Calculated properties

compound; symmetry; system; expt.; theory; result
C15 ScAl2; Fd-3m; -; density 3.017 g/cm³ (X-ray density); r²SCAN; "theoretical density 3.05 g/cm3; decomposition energy ΔE_d (compound minus competing phases) -51 meV atom⁻¹; cohesive energy of the solid 4.27 eV atom⁻¹; electronic DOS g(E_F) 0.57 per eV per atom"
Hf4CdIn10Al; P4mm; -; -; r²SCAN+rVV10; "theoretical density 9.81 g/cm3; decomposition energy ΔE_d (compound minus competing phases) 66 meV atom⁻¹; cohesive energy of the solid 3.83 eV atom⁻¹; electronic DOS g(E_F) 0.26 per eV per atom"
Ag32F; Pm-3m; no spin; -; r²SCAN; "theoretical density 10.10 g/cm3; cohesive energy of the solid 2.85 eV atom⁻¹; electronic DOS g(E_F) 0.278 per eV per atom"
Ba5Nb5O17; Immm; -; -; PBEsol; "theoretical density 6.11 g/cm3; decomposition energy ΔE_d (compound minus competing phases) 4 meV atom⁻¹; electronic DOS g(E_F) 0.10 per eV per atom"
CdInSbTe; R3m; -; -; r²SCAN+rVV10; "theoretical density 5.70 g/cm3; decomposition energy ΔE_d (compound minus competing phases) 17 meV atom⁻¹; cohesive energy of the solid 2.66 eV atom⁻¹"
RhGa15Ge4Sb8Te4; Cm; -; -; r²SCAN+rVV10; "theoretical density 5.61 g/cm3; decomposition energy ΔE_d (compound minus competing phases) 89 meV atom⁻¹; cohesive energy of the solid 3.30 eV atom⁻¹; electronic DOS g(E_F) 0.16 per eV per atom"
ZrSnO4; P2/c; -; -; r²SCAN; "theoretical density 6.20 g/cm3; decomposition energy ΔE_d (compound minus competing phases) 40 meV atom⁻¹; cohesive energy of the solid 6.12 eV atom⁻¹"
Ag3ScCl6; R-3; -; -; r²SCAN+rVV10; "theoretical density 4.19 g/cm3; decomposition energy ΔE_d (compound minus competing phases) 19 meV atom⁻¹; cohesive energy of the solid 3.55 eV atom⁻¹"